According to PET-MAD-S 1.6+D3(BJ) (machine-learned potential), As<sub>2</sub>S<sub>2</sub>Se (space group R-3m) has a ΔE<sub>f</sub> of -0.12 eV/atom.
At the PBEsol level, TaRu<sub>2</sub> (space group P6<sub>4</sub>22) (at 4 GPa) shows a D(E) averaged from about 0.2 eV below to about 0.2 eV above E<sub>F</sub> of 1.155 states/eV per atom.
At the PBEsol level, Ru2CuAl4 (space group I4/mmm) shows a wavenumber of the lowest-lying optical phonon at the Brillouin zone centre (negative if imaginary) of 106.1 1/cm.
According to PBEsol, NaGaGeSe<sub>4</sub> (space group I-4) has a C<sub>13</sub> of 17.05 GPa, a C<sub>33</sub> of 22.50 GPa, a C<sub>44</sub> of 14.60 GPa, a Poisson's ratio (Hill) of 0.295, a speed of sound (longitudinal, polycrystalline) of 2.830 km/s and a transverse sound velocity v<sub>t</sub> of the polycrystalline aggregate of 1.527 km/s.
According to r2SCAN, CsCuF<sub>3</sub> (space group P4/mbm) has a cell volume per atom of 16.3 Å^3/atom.
According to r2SCAN, In<sub>5</sub>AuSb<sub>6</sub> (space group C222) has a ρ of 6.080 g/cc, a nearest-neighbor distance averaged over all atoms of 2.771 Å, a lattice parameter a of 6.441 Å, a unit cell dimension b of 19.66 Å, a lattice constant c of 6.476 Å and a mean distance between the gold site and the 4 closest atoms of 2.680 Å.
According to PBEsol, YIr2Zn3 (space group P6/mmm) has a D(E) averaged from about 0.2 eV below to about 0.2 eV above E<sub>F</sub> of 0.916 states/eV per atom, a VRH shear modulus G of 56.15 GPa, an isotropic Young's modulus in the Voigt–Reuss–Hill (VRH) scheme of 150.0 GPa, a C<sub>11</sub> of 200.5 GPa, a C<sub>12</sub> of 111.6 GPa and a C<sub>13</sub> of 120.2 GPa.
According to PET-OMAD-S (machine-learned potential), TaNbN (space group Cm) (-0.75% biaxial strain in the (001) plane) has a cell volume per atom of 13.1 Å^3/atom.
At the r²SCAN+D3(BJ) level, gallium oxide (Ga<sub>2</sub>O<sub>3</sub>) (space group Pnma) (+1.5% uniaxial strain along [100]) shows a d<sub>max</sub> from Ga to its first coordination shell of 1.981 Å and a ⟨ε<sub>⊥</sub>⟩ of -0.478 %.
At the PBEsol level, CuSnBi (space group R-3m) (at 3 GPa) shows a cell volume per atom of 22.8 Å^3/atom.
At the HSE06 level, KYbBr<sub>3</sub> (space group Pm-3m) (+1.5% biaxial strain in the (111) plane, other dimensions held) shows a nearest-neighbor distance averaged over all atoms of 3.081 Å, a minimum first-shell coordination distance d<sub>min</sub> of Yb of 2.849 Å and a d<sub>max</sub> from Yb to its first coordination shell of 2.849 Å.
According to PBEsol, Cs<sub>4</sub>Au<sub>2</sub>AsP (space group Amm2) (-2.4% uniaxial strain along [100]) has a conduction-band effective mass of 0.35 m_e.
According to r²SCAN+D3(BJ), Pd<sub>5</sub>SnTe<sub>2</sub> (space group I4/mmm) has a ΔE<sub>f</sub> of -0.45 eV/atom.
At the r2SCAN level, CdRuGa (space group Cmcm) shows a ρ of 9.070 g/cc, a nearest-neighbor distance averaged over all atoms of 2.534 Å, a lattice parameter a of 4.446 Å and a lattice constant c of 4.509 Å.
At the rSCAN level, Bi<sub>2</sub>S<sub>2</sub>Te (space group Immm) shows a calculated direct band gap of 1.147 eV.
At the PBEsol level, MgPd<sub>4</sub>Zn<sub>3</sub> (space group P4/mmm) shows a calculated band gap of 0.00 eV.